Computed values

Q: What does HSE06 give for Ca on Al's site next to Mg on Al's site in wurtzite AlN [P63mc] (charge +1, spin 3/2, about Cs symmetry, nucleus: N with 2 Al at 1.86 to 1.87 Å, 1 Mg at 2.11 Å and 1 Ca at 2.20 Å, with the most spin) (remark: a state with opposed spins is lower; the ground state is unsure)?
A: The atomic p spin population ρ$_{p}$ (PAW sphere) is 0.497 electrons.